compound & system & functional & remark & defect transition level (+1/0) above E_V of GaN [eV] \\
\hline
N dangling bond (backed by two Si and one Ga) near the interface of Si₃N₄ on the polar faces of GaN & GaN(0001)/a-Si₃N₄, Ga face, interface 1, distance 1.1 Å into a-Si₃N₄ & r2SCAN & one site in one model; one charge is only metastable; the glass itself may hold the carrier; the same calculation in HSE06 missed its lab check & 0.50 \\